According to PBEsol ΔSCF on r²SCAN geometries, an O atom (bonded to 1 Si at 1.67 Å and 2 Hf at 2.13 to 2.24 Å; bonded to the added Si; 4.4 Å into the monoclinic HfO2(001) from the electrode's outer plane) at Si on Hf's site (2.9 Å into the monoclinic HfO2(001) from the electrode's outer plane) in a stack of Ti3AlC(001)/m-HfO2(001)/Ti3AlC(001) stack (remark: atoms' shifts narrowly missed their lab check; one small model of the interface; the stack's own moments are left out) has an O 1s core-level shift relative to the same atom in the defect-free structure of 1.08 eV, an O 1s binding-energy shift excluding final-state screening, vs. the same atom with no defect of 0.60 eV and an O 1s chemical shift due to final-state effects, relative to the same atom in the defect-free system of 0.48 eV.

According to RPBE ΔSCF on r²SCAN+rVV10 geometries, an O atom (bonded to H and C, and to Al of the surface) of intact adsorbed HCOOH on bare Al(111) (coverage 0.91 per nm²) (remark: not checked against measurements) has an O 1s CLS with the bare substrate's work function added, vs. gaseous HCOOH (O site bonded to H and C) of -3.45 eV.

According to r²SCAN ΔSCF on r²SCAN+rVV10 geometries, an O atom (in C5H7O2; bonded to C, and to Sn of the surface; one of 2 alike) of reacted acetylacetone (enol) (split into C5H7O2 (on Sn) and H (on O)) on pristine rutile SnO2(110) (surface coverage 0.78 nm⁻²) (remark: not checked against measurements; other products may be lower) has a shift in oxygen 1s binding energy from that of oxygen bonded to carbon in acetylacetone vapor of 0.52 eV, an initial-state part of the O 1s shift (relative to O bonded to C in gaseous Hacac) of 1.85 eV and an O 1s CLS, final-state (screening) term, relative to O bonded to C in gaseous Hacac of -1.33 eV.

According to r²SCAN ΔSCF, a substitutional germanium impurity at the aluminum site neighboring a substitutional lanthanum impurity at the aluminum site in α-Al2O3 (charge +1, atom: O with 2 Al at 1.85 to 1.90 Å, 1 Ge at 1.93 Å and 1 La at 2.53 Å, 1.9 Å from the defect) (remark: such values missed their lab check) has an O 1s core-level shift relative to the perfect crystal of 0.22 eV, an initial-state contribution to the O 1s core-level shift relative to the perfect crystal of 0.61 eV and a final-state term of the O 1s CLS (referenced to the defect-free bulk) of -0.39 eV.